Calculated properties

Calculations on half-Heusler TaFeSb in F-43m, cubic ((111) in-plane biaxial strain of +1.6%) with LDA yield a strain energy of 8.250 meV atom⁻¹ and an average in-plane stress (tensile positive) of 5.032 GPa. Calculations on Li3TaO4 in C2/m, monoclinic ((001) in-plane biaxial strain of -2%) with PBEsol yield a strain energy of 6.083 meV atom⁻¹ and an average in-plane stress (tensile positive) of -5.003 GPa. With PBEsol, we obtain for Mg3Zn2O5 in R-3m (-0.8% biaxial strain in the (0001) plane) a strain energy of 1.556 meV atom⁻¹ and an average in-plane stress (tensile positive) of -3.017 GPa. With r²SCAN, we obtain for CuBS2 in I-42d (+2.25% biaxial strain in the (100) plane, other dimensions held) a strain energy of 11.70 meV atom⁻¹ and an average in-plane stress (tensile positive) of 5.646 GPa.